## MgZnO2 [P4/mmm], (110) surface, 6.4 Å film
PBE+D3 results
IP: 4.44 eV